{"formula": "bare W(110)", "case": "surface W atom (bonded to 10 W, and to O of the adsorbate; level with the adsorbate-free surface's top heavy atom; one of 2 alike) beside intact adsorbed acetone, coverage 0.88 per nm²", "xc": "RPBE ΔSCF on r2SCAN+rVV10 geometries", "remark": "its lab check passed, but had no case like this", "core-level W 4f7/2 binding energy (from the Fermi level, calibrated to one measured line) [eV]": 31.34, "core-level W 4f7/2 binding-energy shift (relative to the substrate's own line) [eV]": -0.05}